compound; symmetry; system; method; result
orthorhombic cobalt monoboride (CoB); Pnma, #62; dilute-limit Sb incorporation; r²SCAN; "solution energy of Sb on the B site 6.60 eV; ΔH_sol(Sb on B site) at saturation 6.79 eV; misfit volume of substitutional antimony on the boron sublattice 18.3 Å^3; Sb_B–vacancy binding energy 2.71 eV"
tetragonal Ba8Sr7CdTi16O48; I4mm, #107; -; r²SCANh; net magnetic moment μ 0.0 μB/atom